First-principles data

[EAM (force field)] Ag₉Au (P4/m, #83): lowest ω_opt(Γ) (< 0 if imaginary) = 77.62 cm-1
[PET-MAD-S 1.6 (machine-learned potential)] SrTiH4 (R-3m), at 2 GPa: lowest ω_opt(Γ) (< 0 if imaginary) = 147.7 cm-1
[PET-OMat-S (machine-learned potential)] Zr₂PtCo₃Si₄ (P4̄m2, #115): lowest ω_opt(Γ) (< 0 if imaginary) = 87.72 cm-1
[DFT (PBEsol)] CaLaFe₄Si₄ (P4/mmm, #123): lowest ω_opt(Γ) (< 0 if imaginary) = 114.4 cm-1